GGA-PBEsol predicts that the band of the antisymmetric Si-O stretch of O bonded to two Si (the higher in wavenumber of 2 such; one mode per cell) on SiO$_2$(101) (α-cristobalite) terminated by 2.4 OH and 2.4 trimethylsilyloxy groups per nm² (in-plane cell area of 1.6 nm²) (remark: such values missed their lab check in r2SCAN+rVV10; one of several forms of this termination) has a harmonic wavenumber of 1109 cm-1.
r2SCAN+rVV10 predicts that the band of the bend of SiH bonded to three Si (8 modes per cell) at the reacting site before the step Si-H* + RuCp2 → Si-Ru(C5H5)* + CpH on H/Si(100)-(2×1) at 1 ML coverage (one H on each dimerized Si) (in-plane cell area of 1.2 nm²) has a harmonic wavenumber (intensity-weighted mean) of 617 cm-1 and a harmonic wavenumber with D in place of H of 456 cm-1.
rev-vdW-DF2 gives the band of the twist of NH2 bonded to two Si (mixed with the Mo-N stretch of N bonded to Mo and Si; Si-N stretch of N bonded to Mo and Si; the lower in wavenumber of 2 such; one mode per cell) at the reacting site after the step N-MoF5* + NH3 → N-MoF4(NH2)* + HF (earlier: MoF6 binds at N-H and loses F as HF; one surface proton had also moved) on β-Si$_3$N$_4$(0001) with NH$_2$ and NH coverages of 6.0 and 6.0 nm⁻² (in-plane cell area of 1.5 nm²) (remark: such values missed their lab check in r2SCAN+rVV10; the product may have lower forms) a harmonic wavenumber of 1058 cm-1.
rev-vdW-DF2 predicts that the band of the bend of OH bonded to two Hf (the 2nd highest in wavenumber of 5 such; one mode per cell) at the reacting site before the step O-H* + O-HfCl3* → (O)2HfCl2* + HCl (earlier: HfCl4 binds at O-H and loses Cl as HCl) on hydroxylated monoclinic HfO2(-111), with 2.3 terminal OH and 2.3 bridging OH per nm² (1.3 nm² cell) (remark: such values missed their lab check in r2SCAN+rVV10) has a harmonic wavenumber of 936 cm-1.
RPBE at r2SCAN's lattice predicts that the H–C complex (H$_\text{i}$–C$_\text{i}$) in 4H-SiC (4H polytype, charge 0, Cs symmetry, local vibrational mode: the highest of 7, mainly a stretch of C-H) has a harmonic wavenumber of 2817 cm-1.
GGA-PBEsol predicts that the band of the umbrella of CH3 bonded to N (3 modes per cell) at the reacting site after the step O-H* + Hf(NEtMe)4 → O-Hf(NEtMe)3* + HNEtMe on Ge(100)-(2×1) surface made up of H–Ge–Ge–OH dimers with all OH groups on one side of the row (in-plane cell area of 1.3 nm²) (remark: the product may have lower forms) has a harmonic wavenumber (intensity-weighted mean) of 1377 cm-1.